Calculated properties

formula, symmetry, functional, maximum atom-resolved spin moment [μ_B]
MnPSe₄, No. 2, HSEsol, 3.421